First-principles data

yttrium aluminum carbide Y₃AlC₃ (space group Pmma)
functional: r2SCAN+rVV10
volume: 17.8 A^3/atom